First-principles data

| crystal | symmetry | case | functional | remark | result | measured |
|---|---|---|---|---|---|---|
| pristine Cu(111) | - | Ga atom (bonded to 3 C, and to 3 Cu of the surface) of intact adsorbed GaEt3, coverage 1.14 per nm² | r²SCAN on r²SCAN+rVV10 geometries | - | Q<sub>Bader</sub> of Ga (ground state) 1.01 e; Bader charge of Ga with the core hole (hole charge included) 1.05 e; extra electrons in the adsorbate's Bader volumes with the core hole relative to the ground state (overestimate of charge transfer) 0.79 | - |
| polar orthorhombic (Pca21) Hf<sub>0.5</sub>Zr<sub>0.5</sub>O<sub>2</sub> with Si on 6.25% of the cation sites | - | (001) film at -2% biaxial strain, one quasi-random Hf15Zr15Si2O64 cell, lowest unconstrained path found for polarization reversal in 32 formula units | r2SCAN | not checked against measurements; the path passes a structure below both polar states | ferroelectric switching barrier 3.2 meV per formula unit | - |
| perovskite-phase SrTiO<sub>3</sub> | - | (001) film at +1% biaxial strain, space group Ima2 | r²SCAN+rVV10 | not checked against measurements | strain-induced energy change ΔE from the zero-stress state 8.6 meV per formula unit; in-plane stress (σ<sub>xx</sub> + σ<sub>yy</sub>)/2 (tensile positive) 2.4 GPa | - |
| hydroxylated α-cristobalite SiO<sub>2</sub>(101) with 4.9 single silanols per nm², after adsorption of 3.7 HCl per nm² | - | 1.63 nm² cell | r²SCAN+rVV10 | - | mean Bader charge of added Cl bonded to 1 H -0.46 e; average Cl–H bond length of added Cl bonded to 1 H 1.371 angstrom | - |
| NNb<sub>2</sub> | P-31m, No. 162 | H<sub>i</sub> diffusion, at the highest saddle for diffusion within the (001) plane, H next to 3 Nb and 1 N | r2SCAN | - | net Bader charge of hydrogen -0.61 e; hydrogen atomic volume V from Bader partitioning 4.4 Å3 | - |
| the La vacancy on La-terminated C15 Al2La(331) | - | ideal cut, lowest-energy termination | r2SCAN | not checked against measurements; this ideal face wouldn't be stable in equilibrium | effective attempt frequency ν* (Vineyard) for migration along [-110] 7.3 THz; ν<sub>imag</sub> at the saddle point (magnitude), along [-110] 1.3 THz | - |
| thermal ALD of Ru on Ru(0001) using Ru(DMPD)2 and H<sub>2</sub>O | - | doses: 10 Pa for 2 s then 100 Pa for 10 s, with 5 s purges, dmpd: 2,4-dimethylpentadienyl | a mean-field microkinetic model on rev-vdW-DF2 (worse than guessing on published processes) | this model missed its lab check; the model has no sink for the precursor's carbon, so any that stays limits growth; rests on which adsorbates are assumed to crowd each other; the precursor may go on decomposing, so the real window may end far lower; the film may be impure | lowest deposition temperature within the ALD window, scanned from 50 to 400 °C 300 °C | - |
| W_3/Si(100)-(2×1) with each dimer capped by one NH<sub>2</sub> and one H, all NH<sub>2</sub> groups lying along one side of the row | - | lowest form found, including any reaction with the surface | PBEsol | the same calculation in r2SCAN+rVV10 missed its lab check; an atom lies within the surface; includes the cost of raising sunken adatoms to the surface; it reacts with the surface, and a lower structure may well be missing | average adatom–adatom binding energy per atom of the cluster, isolated-adatom reference (positive = attractive) 1.09 eV | - |
| clean (10-10)-oriented GaN surface | - | surface Ga atom (bonded to 3 N, and to O of the adsorbate; level with the adsorbate-free surface's top heavy atom) beside intact adsorbed EtOH, coverage 1.01 per nm² | PBEsol ΔSCF on r²SCAN+rVV10 geometries | its lab check passed, but had no case like this; its calibration, in a metal, may not carry over; at best metastable, as a reacted form is lower | gallium 2p3/2 ionisation energy referred to the adsorbate-free surface's vacuum level after calibration against a single measured line 1121.76 eV | - |
| clean GaP(001)-2×4 with mixed dimers | - | reaction PH3(g) → PH2* + H* (dissociative adsorption; PH2 goes to the Ga atom and H to the P atom) at the two atoms of one dimer (bare Ga and bare P), 2.36 nm² cell | RPBE//r²SCAN+rVV10 | r2SCAN+rVV10 missed its lab check on barriers | activation energy from the adsorbed state 0.95 eV; energy of the transition state above the separated reactants 0.66 eV; reverse activation barrier E<sub>a</sub>(rev) 1.21 eV | - |
| the gas-phase reaction Mo(NEtMe)5 → MoH(NEtMe)4 + MeN=CHMe | - | - | r²SCAN-D4//PBE0-D3(BJ) | not checked against measurements | ΔH_298K for the reaction 103.4 kJ mol⁻¹ | - |
| GaInO<sub>4</sub>Zn | P2/m, No. 10 | vacancy–N defect pair (V<sub>O</sub>–N<sub>O</sub>), with its cations ordered, on the O site with 2 Ga + 2 Zn neighbours at a mean 1.99 Å and the O site with 2 Ga + 2 Zn neighbours at a mean 1.99 Å, net spin 1 μB at charge +2 and 0 μB at charge +1, in a metastable form at charge +2 | DD-r²SCAN + one-dimensional multiphonon theory with HSE06 coupling | the pair isn't bound at some charges; such values missed their lab check badly, and real capture can be far faster | σ<sub>p</sub>(T = 300 K) for direct multiphonon capture of a hole at a defect of charge +1 2.7e-18 cm² | - |
| SiH⁻ + NSi<sub>2</sub>H<sub>6</sub> channel of dissociative attachment to SiH(NSi<sub>2</sub>H<sub>6</sub>) in the gas phase | - | - | B2GP-PLYP-D3(BJ)//ωB97X-D3(BJ) | not checked against measurements | thermochemical threshold at 0 K 3.55 eV | - |
| Pb | Fm-3m, No. 225 | extrinsic SF on (111) | r2SCAN | not checked against measurements | fault energy per unit area 62.5 mJ/m²; unrelaxed fault energy 72.6 mJ/m² | - |
| amorphous Ga2O3 | - | Ga atom (bonded to 5 O; 2.28 Å from the defect) at interstitial H (charge -1; as H on metal; nearest metals Ga at 1.6 Å, Ga at 2.3 Å, Ga at 2.6 Å, Ga at 2.7 Å and Ga at 3.1 Å) | r2SCAN | such values missed their lab check; a learned potential made the glass; usually not the lowest form at this charge; includes a lasting rearrangement of the glass | ⁷¹Ga NMR quadrupolar coupling parameter C_Q -15.9 MHz; electric field gradient asymmetry parameter 0.73 | - |
| the reaction SiCl2I* → SiCl2* + I* on Si-terminated CoSi2(111) | - | - | r²SCAN+rVV10//rev-vdW-DF2 | the same calculation in rev-vdW-DF2 missed its lab check; the top lies below the separated reactants or products | energy barrier for the surface reaction from the adsorbed initial state -0.06 eV | - |
| polar Pca2₁ phase of HfO<sub>2</sub> with 3.12 cat.% Sr and compensating vacancies on 1.56% of O sites | - | (111) film at +3% biaxial strain, one quasi-random Hf31SrO63 cell, lowest unconstrained path found for polarization reversal in 32 formula units | HSE06 on r²SCAN+rVV10 geometries | not checked against measurements; the path passes a structure below both polar states | ferroelectric switching barrier 23.0 meV per formula unit | - |
| HfO2 | Pca21 | Y on Hf's site, net spin 1 μB at charge 0 and 0 μB at charge -1 | HISS | the same atoms are lower as another defect; such values missed their lab check | Franck–Condon relaxation energy in charge state 0 after a vertical transition from charge state -1 1.24 eV; Huang–Rhys factor in charge state 0, starting from the geometry of charge state -1 39; effective harmonic phonon energy of the q = 0 potential energy curve in the 0/-1 configuration coordinate diagram 26 meV; Franck–Condon relaxation energy in charge state -1 after a vertical transition from charge state 0 1.43 eV; Huang–Rhys factor in charge state -1, starting from the geometry of charge state 0 44; effective harmonic phonon energy of the q = -1 potential energy curve in the 0/-1 configuration coordinate diagram 28 meV | - |
| eta2-CuAl | C2/m | - | RPBE//rev-vdW-DF2 | - | ΔH<sub>f</sub> -0.21 eV per atom | formation enthalpy = -39.9 kJ/mol (η2) |
| gas-phase reaction [MgEt2]2 → 2 MgEt2 | - | - | r²SCAN-D4//PBE0-D3(BJ) | not checked against measurements | dissociation enthalpy at 298 K 124.4 kJ mol⁻¹ | - |
| Si<sub>2</sub>H<sub>6</sub>(ads) → SiH<sub>3</sub>SiH<sub>2</sub>(ads) + H(ads) on C54 TiSi<sub>2</sub>(111) (Si termination, N(CH<sub>3</sub>)<sub>2</sub> precoverage 3.7 nm⁻²) | - | 1.36 nm² cell | optB88-vdW//rev-vdW-DF2 | the same calculation in rev-vdW-DF2 missed its lab check on clean surfaces' barriers; the layer rearranges into a higher form than its reference, and a lower one may exist; the barrier may be far too high, as the top wasn't joined to the reactant; no saddle, as the path falls straight to the products | highest energy on the proposed pathway, referenced to products adsorbed on separate slabs 1.31 eV; maximum energy along the proposed reaction path, relative to the gas-phase reactant 0.64 eV | - |
| interstitial C near the interface of SiO<sub>2</sub> with the ±c faces of 4H-SiC | - | 0.6 Å into the amorphous SiO2 from interface 2, the C face, (000-1), of 4H-SiC against SiO2, bonded to 1 C + 2 O at charge +2, bonded to 1 C + 1 H + 1 O + 1 Si at charge -2 | HSE06 | one site in one model; the defect moves or rebonds away from this site | total spin magnetization in charge state -2 0.00 μB; shortest bond length of the C atom, to H, charge state -2 1.103 angstrom; IAO-based partial atomic charge on C at total charge -2 -0.23 e | - |
| B2 BeRh | - | - | r²SCAN + SOC + Boltzmann transport | the same calculation in r2SCAN missed its lab check | ρ<sub>ph</sub>(295 K) 6.49 μΩ cm; ρ<sub>ph</sub>(373 K) 8.38 μΩ cm; ρ<sub>ph</sub>(673 K) 14.6 μΩ cm | - |
| the reactant complex of the gas-phase reaction Ru(C2H5)Cp(CO) + Si(OH)3(Si(OH)3) → Ru(Si(OH)3)2(C2H5)Cp(CO) | - | singlet; second reactant: a molecular model of an oxygen vacancy, which is an Si-Si bond; surface modeled: silica | ωB97M-V//ωB97X-D3(BJ) | not checked against measurements | relative enthalpy ΔH at 298 K (isolated reactants taken as zero) -43.8 kJ mol⁻¹ | - |
| aqueous Si(OH)<sub>3</sub>-CH<sub>2</sub>CH<sub>2</sub>SiH<sub>3</sub> + HF<sub>2</sub>⁻ reaction (Si-C bond broken, SiC or SiCO cluster model) | - | 3 further explicit waters, etchant at 1 mol/L, direct path with no adduct | LC-ωPBE-D3(BJ)/SMD//B3LYP-D4 | this method missed its lab check | ΔG<sub>RC</sub> relative to isolated reactants (T = 25 °C) 13.7 kJ mol⁻¹; Gibbs energy of the transition state relative to the separated reactants (Si-F forms, Si-C breaks and H transfer, 25 °C) 166.4 kJ/mol; relative Gibbs energy of the post-reaction complex (25 °C, separated reactants as zero) -86.1 kJ mol⁻¹ | - |
| pristine W(110) | - | surface W atom (bonded to 10 W, and to Al of the adsorbate; level with the adsorbate-free surface's top heavy atom; one of 2 alike) beside reacted AlCl3 (split into AlCl (on W) and 2 × Cl (on W)), coverage 0.88 per nm² | PBEsol ΔSCF on r²SCAN+rVV10 geometries | its lab check passed, but had no case like this; other products may be lower | W 4f7/2 binding energy (referenced to the Fermi level, calibrated to one measured line) 30.97 eV; ΔBE(W 4f7/2) vs. the substrate peak -0.42 eV | - |
| chlorine incorporated in place of oxygen in an amorphous oxide of In, Ga and Zn in the atomic ratio 5:1:6 | - | at an O site originally bonded to Zn at 1.91 Å, Zn at 1.93 Å, Zn at 1.94 Å, Zn at 1.98 Å, Fermi level at the conduction band minimum, against ½Cl2 and ½O2 | DD-PBE0 | a learned potential made the glass; not checked against measurements; one site in one model | formation energy in charge state +1 2.10 eV; formation energy in charge state -1 2.59 eV | - |
| bare Mo(110) surface | - | reaction Mo(CO)6 → Mo(CO)5* + CO* at a full inhibitor layer of hexafluoroacetylacetone (enol) (bound by Hhfac → C5HO2F6* + ½ H2; 2.6 per nm²), less one molecule per cell,, 1.54 nm² cell | r²SCAN+rVV10 | - | shorter of the two reacting Mo-C distances at the TS 1.94 angstrom; longer of the two reacting Mo-C distances at the TS 2.63 angstrom; d(Mo–Mo) of the reacting atoms at the TS 3.17 angstrom | - |
| single Rh adatom on a free monolayer of MoS2, with one top S in 16 missing | - | unreacted with the surface | rev-vdW-DF2 | the same calculation in r2SCAN+rVV10 missed its lab check | energy released on adsorbing a free atom from vacuum (positive if exothermic) 4.98 eV | - |
| zinc-blende GaAs | F-43m | interstitial Al, charge +1, no free-carrier scattering, 1e20 defects/cm³ | r²SCAN + T-matrix and Boltzmann transport | this method missed its lab check on dopants that give free carriers; the defect's scattering is probably a little low | lattice thermal conductivity at 300 K with a boundary scattering length of 20 nm 5.13 W/m·K; lattice thermal conductivity at 300 K with a boundary scattering length of 100 nm 9.21 W/m·K; lattice thermal conductivity at 300 K with a boundary scattering length of 1000 nm 15.2 W/m·K | - |
| Sc(cyclo[CCHCHCHCH]) adsorbed on Al/Sc-terminated Al3Sc(111) | - | - | optB88-vdW//rev-vdW-DF2 | the same calculation in rev-vdW-DF2 missed its lab check | E<sub>form</sub> (ref. Sc(s), CH<sub>4</sub>(g), H<sub>2</sub>(g)) 4.10 eV | - |
| the gas-phase dissociation Ru(dmbd)(CO)2 → Ru(dmbd)(CO) + CO | - | dmbd: 2,3-dimethylbutadiene | PBE0-D3(BJ)//ωB97X-D3(BJ) | not checked against measurements | 0 K bond dissociation energy 1.99 eV | - |